Simulation summary

[DFT-r2SCAN] Cu4TiTe4 (I-42m): formation energy = -0.35 eV/atom
[optB88-vdW] CdMg₂Cu₂ (I4/mmm): formation energy = 0.15 eV/atom
[DFT-r2SCAN] HgGaAlTeS2Se (P1): formation energy = -0.70 eV/atom
[DFT-HSE06] scandium aluminate (P2₁/m): formation energy = -3.44 eV/atom